First-principles data

According to HISS + transition-state theory with r2SCAN prefactors, an O vacancy in amorphous InGaZnO4 (168-atom sample no. 2) (remark: a learned potential made the glass; not checked against measurements) has an activation energy of the defect's diffusivity (charge +2, 100 to 400 °C) of 1.46 eV and a log10 of the diffusivity's Arrhenius prefactor in cm²/s (charge +2, 100 to 400 °C) of -1.4. According to r2SCAN+rVV10, an F atom (bonded to Si of the surface) of reacted PF5 (split into F4HOP (with OH from the slab, with no bond to the surface) and F (on Si)) on (101) face of alpha-cristobalite SiO2 carrying 4.9 hydroxyls per square nanometre as single silanols (coverage = 0.61/nm2) (remark: other products may be lower) has a bond length F-Si (to the surface) of 1.58 Å and a height above the adsorbate-free surface's top heavy atom of -0.4 Å.